Simulation summary

formula, space group, theory, shear modulus μ [GPa], Young's modulus E [GPa]
Cu6SnGe, Pmm2, r2SCAN meta-GGA, 47, 126
SrLaGa3, "Cmcm, orthorhombic", r2SCAN meta-GGA, 36, 87